[r2SCAN meta-GGA] YRhGe (Pnma, No. 62): ħω_p = 3.0 eV, square root of the mean-square Fermi velocity = 0.41 ×10⁶ m/s, N(EF) for both spins = 0.39 per eV per atom, Eliashberg coupling constant λ = 0.38, transport electron-phonon coupling constant = 0.40, λtr-weighted median phonon energy = 14 meV
[r2SCAN meta-GGA] CsCl-type CaPd (Pm3̄m, No. 221): ħω_p = 4.8 eV, square root of the mean-square Fermi velocity = 0.76 ×10⁶ m/s, N(EF) for both spins = 0.33 per eV per atom, Eliashberg coupling constant λ = 0.14, transport electron-phonon coupling constant = 0.15, λtr-weighted median phonon energy = 7.8 meV
[PBEsol + spin-orbit coupling] YGaI (P3̄m1, No. 164): plasma frequency along the a axis = 2.0 eV, Drude plasma energy ħω_p in the c direction = 0.84 eV
[PBEsol + spin-orbit coupling] ScHfN₂ (P4/mmm, No. 123): ħω_p = 6.8 eV, square root of the mean-square Fermi velocity = 0.98 ×10⁶ m/s, N(EF) for both spins = 0.21 per eV per atom, Eliashberg coupling constant λ = 0.39, transport electron-phonon coupling constant = 0.49, λtr-weighted median phonon energy = 39 meV
[r2SCAN meta-GGA] Ni₂PdSb₆ (P3̄1m, No. 162): ħω_p = 3.7 eV, square root of the mean-square Fermi velocity = 0.56 ×10⁶ m/s, N(EF) for both spins = 0.36 per eV per atom, Eliashberg coupling constant λ = 0.24, transport electron-phonon coupling constant = 0.25, λtr-weighted median phonon energy = 13 meV
[r2SCAN meta-GGA] Au₄Al (P2₁3, No. 198): ħω_p = 3.7 eV, square root of the mean-square Fermi velocity = 0.52 ×10⁶ m/s, ħω_ln = 7.2 meV, λ-weighted rms phonon frequency √⟨ω²⟩ = 12 meV, product λ⟨ω²⟩ of electron-phonon coupling strength and mean-square phonon energy = 93 meV², phonon energy ħω where cumulative λ(ω) reaches λ/2 = 6.3 meV
[r2SCAN meta-GGA] CaPdAl (Pbcm, No. 57): plasma frequency along the a axis = 2.4 eV, plasma frequency along the b axis = 5.0 eV, Drude plasma energy ħω_p in the c direction = 3.6 eV
[r2SCAN meta-GGA] SmCuIn (P6̄2m, No. 189): ħω_p = 3.5 eV, square root of the mean-square Fermi velocity = 0.47 ×10⁶ m/s, N(EF) for both spins = 0.46 per eV per atom, Eliashberg coupling constant λ = 0.32, transport electron-phonon coupling constant = 0.39, λtr-weighted median phonon energy = 10 meV
[r2SCAN meta-GGA] Zr₂Pd₂CuAgIn₂ (P4̄m2, No. 115): ħω_p = 3.7 eV, square root of the mean-square Fermi velocity = 0.50 ×10⁶ m/s, N(EF) for both spins = 0.36 per eV per atom, Eliashberg coupling constant λ = 0.36, transport electron-phonon coupling constant = 0.39, λtr-weighted median phonon energy = 9.0 meV
[r2SCAN meta-GGA] Ti₃N (R3̄c, No. 167): ħω_p = 2.8 eV, square root of the mean-square Fermi velocity = 0.23 ×10⁶ m/s, ħω_ln = 27 meV, λ-weighted rms phonon frequency √⟨ω²⟩ = 33 meV, product λ⟨ω²⟩ of electron-phonon coupling strength and mean-square phonon energy = 630 meV², phonon energy ħω where cumulative λ(ω) reaches λ/2 = 26 meV
[r2SCAN meta-GGA] HoNi₄As₂ (P4₂/mnm, No. 136): ħω_p = 2.9 eV, square root of the mean-square Fermi velocity = 0.27 ×10⁶ m/s, ħω_ln = 17 meV, λ-weighted rms phonon frequency √⟨ω²⟩ = 20 meV, product λ⟨ω²⟩ of electron-phonon coupling strength and mean-square phonon energy = 95 meV², phonon energy ħω where cumulative λ(ω) reaches λ/2 = 18 meV
[r2SCAN meta-GGA] Zr₃AlO (Cmcm, No. 63): plasma frequency along the a axis = 5.1 eV, plasma frequency along the b axis = 1.9 eV, Drude plasma energy ħω_p in the c direction = 3.0 eV
[PBEsol + spin-orbit coupling] Bi-IV: ħω_p = 4.1 eV, square root of the mean-square Fermi velocity = 0.59 ×10⁶ m/s, ħω_ln = 3.6 meV, λ-weighted rms phonon frequency √⟨ω²⟩ = 4.8 meV, product λ⟨ω²⟩ of electron-phonon coupling strength and mean-square phonon energy = 52 meV², phonon energy ħω where cumulative λ(ω) reaches λ/2 = 3.7 meV
[r2SCAN meta-GGA] LaCu (Pnma, No. 62): ħω_p = 2.4 eV, square root of the mean-square Fermi velocity = 0.32 ×10⁶ m/s, N(EF) for both spins = 0.54 per eV per atom, Eliashberg coupling constant λ = 0.46, transport electron-phonon coupling constant = 0.48, λtr-weighted median phonon energy = 8.4 meV
[r2SCAN meta-GGA] Pr₃Cu₄Sn₄ (Immm, No. 71): plasma frequency along the a axis = 3.6 eV, plasma frequency along the b axis = 2.7 eV, Drude plasma energy ħω_p in the c direction = 2.4 eV
[r2SCAN meta-GGA] PrNiGa (Pnma): ħω_p = 2.8 eV, square root of the mean-square Fermi velocity = 0.31 ×10⁶ m/s, N(EF) for both spins = 0.60 per eV per atom, Eliashberg coupling constant λ = 0.56, transport electron-phonon coupling constant = 0.56, λtr-weighted median phonon energy = 11 meV